Simulation summary

compound & symmetry & method & result \\
\hline
Mg3Al2Se6 & No. 146 & HSE06 & calculated smallest direct gap 3.15 eV \\
NaMn3Te6 & P-3m1 & r²SCAN+rVV10 & ρ_calc 6.04 g/cm3; formation energy with respect to competing phases 18 meV/atom; E_coh 3.18 eV atom⁻¹; total DOS at the Fermi energy 0.39 per eV per atom \\
chalcopyrite BeSnAs2 & I-42d & r2SCAN & magnetic moment per atom 0.0 Bohr magnetons per atom \\
CaRuO4 (010) surface & No. 2 & r2SCAN & surface energy per unit area 0.7 J m-2 \\
BaN2 & No. 15 & r2SCAN & largest atomic magnetic moment 0.22 μB; magnetic polarization J 0.00 T; abs((N_↑ − N_↓)/(N_↑ + N_↓)) at EF 0.00 %; energy of the lowest non-ferromagnetic order relative to the ferromagnetic state -27 meV per magnetic atom \\
Na2WO4 & No. 227 & the RPA on the bulk modulus (on PBEsol's orbitals) & RPA bulk modulus 59 GPa \\
FeIr4Al5 & P4/mmm & r2SCAN & ΔEf -0.9 eV atom⁻¹ \\
Fe2Co3Al & No. 164 & r2SCAN & cell volume per atom 11 A^3/atom \\